Computed values

Task: estimate the r2SCAN+rVV10 result for Hf3Te2S2Br4 (P2/m).
Answer: density 6.13 g/cm³, energy above competing phases 37 meV/atom and cohesive energy 4.81 eV/atom

Q: What does DFT (r2SCAN) give for Co₄CuS₄ (P4̄2m, tetragonal)?
A: The density is 4.89 g/cm³, the cohesive energy is 4.19 eV/atom and the states at Fermi level is 0.132 per eV per atom.